Simulation summary

According to HSE06, N substituting for O next to Zn substituting for In (NO–ZnIn) in bixbyite diindium trioxide in Ia-3 (charge +1, spin 1/2, on the In site with 6 O at a mean 2.19 Å, about C1 symmetry, nucleus: In with 5 O at 2.12 to 2.24 Å and 1 N at 2.29 Å, 2.29 Å from the atom with the most spin) (remark: the isotropic part lacks core polarization) has an isotropic ¹¹⁵In hyperfine coupling a of -105 MHz and an axial ¹¹⁵In hyperfine coupling b (A∥ = a + 2b) of 3.09 MHz.